Calculated properties

Formula; Space group; Functional; Mean linear thermal expansion at 300 K in the full quasi-harmonic approximation by HSE06 [10⁻⁶/K]; experiment
Ca₃MoO₆; No. 148; fully quasi-harmonic phonons in HSE06 (with r2SCAN's k-mesh correction); 9.4; -
CaCl2; Pbcn; fully quasi-harmonic phonons in HSE06 (with r2SCAN's k-mesh correction); 15.1; CaCl2 (Pnnm): linear thermal expansion coefficient 22.3 10⁻⁶/K (300 to 463 K)
ordered GaSb₀.₅P₀.₅; No. 115; fully quasi-harmonic phonons in HSE06 (with r2SCAN's k-mesh correction); 6.3; -
zincblende AlSb; -; fully quasi-harmonic phonons in HSE06 (with r2SCAN's k-mesh correction); 4.3; linear thermal expansion coefficient 3.7 10⁻⁶/K (zincblende, 300 K)
ZnGaAlTe4; I-4; fully quasi-harmonic phonons in HSE06 (with r2SCAN's k-mesh correction); 9.6; -